DFT results

intermetallic Ca₆AgIn₅ [No. 10]; r2SCAN; absorption of a small sphere in water (400 to 700 nm) 26 μm²/μm³; absorption of a small sphere in water (700 to 1350 nm) 6.8 μm²/μm³
intermetallic BaPt₂Al [No. 166]; r2SCAN; absorption of a small sphere in water (400 to 700 nm) 21 μm²/μm³; absorption of a small sphere in water (700 to 1350 nm) 5.1 μm²/μm³